According to r²SCAN, Mg8Pd2Ag4SnSi (C2/m) (at 6 GPa) has a density of states within about 0.4 eV of the Fermi level of 0.259 states/eV per atom.
According to PBEsol, ordered Hf0.5Ti0.5Nb0.5Ta0.5C2 (P-1, triclinic) (-0.8% (100) biaxial strain) has a density of states within about 0.4 eV of the Fermi level of 0.287 states/eV per atom, an energy relative to the unstrained cell of 2.672 meV/atom and a mean in-plane stress, positive in tension of -5.001 GPa.
According to PBEsol, La3Y3Pd8 (R3, rhombohedral) has a density of states within about 0.4 eV of the Fermi level of 0.555 states/eV per atom.
According to SOGGA, MnFe14Si (Cmmm, orthorhombic) has a density of states within about 0.4 eV of the Fermi level of 1.009 states/eV per atom, a spin polarisation near the Fermi level of 27.58 % and a largest spin moment on one atom of 2.256 μB.
At the LDA level, ordered Hf0.5Zr0.5Ga (C2, monoclinic) shows a density of states within about 0.4 eV of the Fermi level of 0.611 states/eV per atom.
According to r²SCAN, Ge5Si3C6 (Cm) has a density of states within about 0.4 eV of the Fermi level of 0.096 states/eV per atom.
According to optB88-vdW, Mo6AgSe8 (R-3, rhombohedral) has a density of states within about 0.4 eV of the Fermi level of 0.566 states/eV per atom.
According to r²SCAN, CuGe4 (P3121, trigonal) has a density of states within about 0.4 eV of the Fermi level of 0.391 states/eV per atom.
At the LDA level, NbPt4Se8Te2 (P3m1, trigonal) (under 0.5 GPa pressure) shows a density of states within about 0.4 eV of the Fermi level of 0.363 states/eV per atom.
According to HSE06+D3(BJ), AgSb2F12 (P-1, triclinic) (+1.6% (001) biaxial strain) (remark: doubtful: the average over energy may be far from the value at the Fermi level itself, and can even change the other way) has a density of states within about 0.4 eV of the Fermi level of 0.170 states/eV per atom.
At the optB88-vdW level, Fe3CoNi12 (P4/mmm, tetragonal) shows a density of states within about 0.4 eV of the Fermi level of 1.074 states/eV per atom, a spin polarisation near the Fermi level of -65.44 % and a largest spin moment on one atom of 2.812 μB.
At the MS-B86bl level, Ge5Se6 (R-3m, rhombohedral) shows a density of states within about 0.4 eV of the Fermi level of 0.445 states/eV per atom.
At the HSE06 level, ZnAl2B6 (P6/mmm) (P6/mmm order with 50% unlike pairs) shows a density of states within about 0.4 eV of the Fermi level of 0.085 states/eV per atom.
According to v2-sregTM, LiMnIrO6 (P-31c, trigonal) (remark: doubtful: the average over energy may be far from the value at the Fermi level itself, and can even change the other way) has a density of states within about 0.4 eV of the Fermi level of 0.439 states/eV per atom.
According to BLYP, CaLa3Au2Si2 (P1, triclinic) has a density of states within about 0.4 eV of the Fermi level of 0.787 states/eV per atom.
According to PBEsol, La4CoBi2 (P21/m, monoclinic) has a density of states within about 0.4 eV of the Fermi level of 0.857 states/eV per atom and an energy relative to the I4/mmm structure of 51.78 meV/atom.
At the r²SCAN level, MnNi3Ga2 (P-3m1, trigonal) (↑↑↓) shows a density of states within about 0.4 eV of the Fermi level of 0.543 states/eV per atom, a spin polarisation near the Fermi level of -10.38 % and a largest spin moment on one atom of 3.786 μB.
According to v2-sregTM, Ba2Ir3Pt (C2/m) has a density of states within about 0.4 eV of the Fermi level of 0.873 states/eV per atom.
According to TPSS, LaCuNb2O7Cl (P4/mmm, tetragonal) has a density of states within about 0.4 eV of the Fermi level of 0.187 states/eV per atom and a largest spin moment on one atom of 0.000 μB.
According to PBEsol, C14 TaCo2 (+3% [11-20] uniaxial strain) has a density of states within about 0.4 eV of the Fermi level of 1.445 states/eV per atom, an energy relative to the unstrained cell of 11.64 meV/atom and a uniaxial stress, positive in tension of 10.02 GPa.
According to AM05, TiRuSi (Pnma) (+2% uniaxial strain along [010], other dimensions held) (remark: doubtful: the average over energy may be far from the value at the Fermi level itself, and can even change the other way) has a density of states within about 0.4 eV of the Fermi level of 0.572 states/eV per atom.
At the rVV10 level, ordered Zr0.2Ti0.8Se2 (P-3m1, trigonal) (under 3 GPa pressure) shows a density of states within about 0.4 eV of the Fermi level of 0.386 states/eV per atom.
According to r²SCAN, Cu2HgGeS4 (Ama2, orthorhombic) has a density of states within about 0.4 eV of the Fermi level of 0.333 states/eV per atom and an energy relative to the I-42m order of 102.3 meV/atom.
According to HSE12s, MgHfPtZn (P4/nmm) has a density of states within about 0.4 eV of the Fermi level of 0.336 states/eV per atom.